DFT results

Formula  Symmetry  Case  Method  Remark  Result
ZnInGaO₄ (IGZO)  R3m  Al interstitial (Alᵢ), ordered model, q = +3  HSE06  its small supercell probably lowers the symmetry  distance from Al to O (the nearest O) 1.76 Å; stretching force constant between Al and O (the nearest O) 14.6 eV/Å²; distance from Al to O (the 2nd nearest O) 1.82 Å; stretching force constant between Al and O (the 2nd nearest O) 9.0 eV/Å²; distance from Al to O (the 3rd nearest O) 1.84 Å; stretching force constant between Al and O (the 3rd nearest O) 8.2 eV/Å²
rutile SnO2  P42/mnm  Al on Sn's site, neutral, 1 unpaired electron  r2SCAN  -  distance from Al to O (the 4 nearest O) 1.94 Å; distance from Al to O (the 5th to 6th nearest O) 1.96 Å